Calculated properties

Q: What does HSE give for Ba2FeF6 [Cmce]?
A: The calculated electronic band gap is 4.5 eV.

Q: What does r2SCAN+rVV10 give for MnAlTe4 [P2/m]?
A: The E_f is -0.4 eV/atom.

Task: estimate the r²SCAN result for ScCuAl5 [P4/mmm].
Answer: lightness (L*) 81, CIELAB a* (+ red, − green) -1, b* value 0.00 and metric chroma C*ab 1

Q: What does r²SCAN give for Ga3O3(PO4) [R3m]?
A: The me* is 0.36 m_e.